Simulation summary

| crystal | symmetry | functional | remark | highest-frequency Γ mode without LO–TO splitting [1/cm] |
|---|---|---|---|---|
| AuAg2Pd2 | Aea2 | PET-OMAD-S (machine-learned potential) | without LO-TO splitting | 246 |